DFT results

With MACE-MPA-0 (machine-learned potential), we obtain for a neutral Sr self-interstitial (Sr_i) in O6SrTa2 [#123] (36-atom cell, chemical potentials of the pure elements) an E_f of -3.07 eV.
With N12, we obtain for the neutral Pt vacancy (V_Pt) (12-fold site) in GaMgPt5 [#123] (28-atom cell, chemical potentials of the pure elements) (remark: doubtful: it includes the strain energy of another functional's geometry) an E_f of 1.33 eV.
With DFT (PBEsol), we obtain for a neutral Sr vacancy in Sr2Zn4AlGe3 [P-4m2] (30-atom cell, from the pure elements) an E_f of 3.03 eV.
With hybrid DFT (HSE06), we obtain for a neutral Zn self-interstitial (Zn_i) in As3CdCsZn3 [#25] (32-atom cell, chemical potentials of the pure elements) an E_f of 2.13 eV.
Calculations on a neutral Sb-on-Mg antisite defect (Sb_Mg) (site 2 of 5) in Mg15Sb [#187] (supercell size: 48 atoms, chemical potential limit: Sb-rich) with DFT (r2SCAN) (remark: doubtful) yield an E_f of -0.44 eV.
With MACE-MPA-0 (machine-learned potential), we obtain for the neutral W vacancy (V_W) in Mn2SiW [#123] (32-atom cell, chemical potentials of the pure elements) an E_f of 1.35 eV.
With DFT (PBEsol), we obtain for a neutral Sb-on-As antisite defect (Sb_As) in Al6AsPSb4 [#1] (48-atom cell, chemical potentials of the pure elements) an E_f of 0.63 eV.
With DFT (r2SCAN), we obtain for a neutral S vacancy (site 5 of 7) in Mg3Pb5S7Se [Cm] (48-atom cell, from the pure elements) an E_f of 3.94 eV.